When triclinic Sb2SnTe3Se2 (P1) is calculated with MS-B86bl (remark: doubtful: it includes the strain energy of another functional's geometry), the alloy formation enthalpy from the P1 parent compounds Sb2SnSe5 and Sb2SnTe5 is 2.019 meV atom⁻¹. When triclinic Sb2SnTe4Se (P1) is calculated with MS-B86bl (remark: doubtful: it includes the strain energy of another functional's geometry), the alloy formation enthalpy from the P1 parent compounds Sb2SnSe5 and Sb2SnTe5 is 5.383 meV atom⁻¹.